First-principles data

Compound & Space group & Functional & Volume dependence of the magnetic moment, ∂ln m/∂ln V & Hydrostatic bulk modulus [GPa] \\
\hline
Y3Mg2 & P4/mmm & r2SCAN & 0.65 & 42.6 \\
K$_{3}$Mn$_{2}$O$_{8}$ & R$\bar{3}$m, no. 166 & r2SCAN+U & 0.11 & 32.2 \\
Ni2PdSe2 & I4/mmm & r2SCAN & 12.7 & 99.7 \\
Ca$_{3}$SbO$_{6}$ & R$\bar{3}$, no. 148 & r2SCAN & 0.13 & 106 \\